Computed values

Formula; Symmetry; Functional; Result
V3Nb2Ge; P63/mmc, #194; r²SCAN; "plasma frequency 3.39 eV; rms Fermi velocity 2.69 ×10⁵ m/s; resistivity times mean free path 12.6 ×10⁻¹⁶ Ω m²; lowest plasma frequency 3.16 eV; highest plasma frequency 3.81 eV; resistivity times mean free path along best axis 10.1 ×10⁻¹⁶ Ω m²"
Zr2CuLaN4; Cmcm, #63; r2SCAN + SOC; r2SCAN gap with the coupling 0.33 eV